According to r2SCAN+rVV10, HgThTe2 in Fm-3m has an energy of formation of -0.90 eV/atom.